Computed values

Within harmonic transition-state theory on rev-vdW-DF2, scission of surface-bound CCHCHC into surface-bound CHCHC and a carbon adatom on Ru(0001) (remark: this method missed its lab check on barriers) is found to have a log10 k_f(200 °C) in s⁻¹ of -0.4, a log10 k_f(300 °C) in s⁻¹ of 1.9, a log10 k_f(400 °C) in s⁻¹ of 3.6 and a log10 of the reverse reaction rate per site in s⁻¹ at unit coverages and 300 °C of 3.9.